| compound | space group | case | theory | surface energy per unit area [J/m²] |
|---|---|---|---|---|
| Ge5SSe2Te2(010) | Cm, no. 8 | 8.0 Å film | MACE-MPA-0 (machine-learned potential) | 0.15 |
| Mg2ZnPd | Fm-3m | (110) surface, 6.9 Å film | PBE | 0.88 |